When CdCo2P2 [No. 139] (-0.75% biaxial strain in the (100) plane) is calculated with DFT-r2SCAN, the lowest ω_opt(Γ) (< 0 if imaginary) is 116.8 cm-1.
We ran PET-OMAD-S+D3(BJ) (machine-learned potential) on SrZnSi2N4 [No. 82] and found that its C44 is 92.86 GPa, its Poisson's ratio (Hill) is 0.314, its longitudinal sound speed in the polycrystalline material is 6.971 km/s, its transverse elastic wave velocity in the polycrystal is 3.628 km/s and its elastic-constant Debye temperature TD is 536.9 K.
We ran DFT-r2SCAN on KRbMgZn2Se4 [No. 8] and found that its max. Γ phonon freq. (computed cell) is 275.8 cm-1 and its mixing enthalpy with respect to C2/m Rb2MgZn2Se4 and C2/m K2MgZn2Se4 is 1.638 meV per atom.
When LiLaTe2 [P-3m1] is calculated with PET-OMat-S (machine-learned potential), the Hill shear modulus is 16.09 GPa, the E_VRH is 40.40 GPa, the C11 is 58.22 GPa, the C12 is 19.09 GPa, the C13 is 10.29 GPa and the C33 is 53.56 GPa.